DFT results

Compound & Theory & Remark & Work of separation per unit area [J/m2] \\
\hline
I4/mmm Gd2BiO2(101) on Pbca HfO2(010) & r²SCAN+rVV10 & this method failed a lab check: work of separation & 2.23 \\
Pbcn V2C(111) on Fm-3m CaO(100) & r²SCAN+rVV10 & this method failed a lab check: work of separation & 1.91 \\